Simulation summary

Crystal; Symmetry; System; Theory; Remark; Result; experiment
HfN; P6_3/mmc, #194; -; DFT-PBE; -; density of states within about 0.2 eV of the Fermi level 0.265 states/eV per atom; -
cubic perovskite BaTiO3; -; starting from the Pm-3m structure; GW (G₀W₀@PBE); -; calculated band gap 3.06 eV; band gap 3.41 eV (thermal gap from high-temperature equilibrium conductivity (above 600 C), conductivity minimum vs PO2)
Rb3K3Ag2O2; Pmmm, #47; -; WC; doubtful: it includes the strain energy of another functional's geometry; energy relative to the P-4m2 order -2.077 meV/atom; -
Hf4P2TeSe3Cl2; -; sheet; DFT-r2SCAN; doubtful; ionization potential 5.20 eV; -
Sr2OCl2; Cmmm; -; SevenNet-0 (machine-learned potential); without LO-TO splitting; top optical phonon 396 cm⁻¹; -
Ti2N2ClBr; -; 2D sheet; PET-OMat-S (machine-learned potential); -; mean in-plane Young's modulus of the sheet 109.9 N/m; -
face-centered cubic Ru; -; -; DFT-PBE; -; "density of states within about 0.2 eV of the Fermi level 1.055 states/eV per atom; mean Fermi velocity 6.951 10⁵ m/s; shear modulus (Hill average) 185.2 GPa; Young's modulus (Hill average) 462.5 GPa; elastic constant C11 468.9 GPa; elastic constant C12 225.7 GPa"; "Ru (P63/mmc): Young's modulus 414 GPa (static); Ru (hcp, P63/mmc): shear modulus 173 GPa (298 K, annealed)"
ZrS2; -; sheet, +3% biaxial strain in its plane; HSE06@PBE; -; calculated smallest direct gap 2.244 eV; -
Mn2SiO4; Fd-3m, #227; -; rSCAN; not the ground state; net moment 1.43 μB per atom; -
WC-type MoN; P-6m2, #187; biaxially strained by +1.5% in the (0001) plane; DFT-PBE; -; lowest optical phonon at the zone centre (negative if imaginary) 451.4 cm⁻¹; -
ScPb2BiO6; Fm-3m, #225; -; DFT-HSE06; -; calculated smallest direct gap 3.249 eV; -
Pt7NiGeSi7; Pm; +2.4% uniaxial strain along [010]; DFT-PBE; -; "density of states within about 0.4 eV of the Fermi level 0.275 states/eV per atom; energy relative to the unstrained cell 3.570 meV/atom; uniaxial stress, positive in tension 3.232 GPa"; -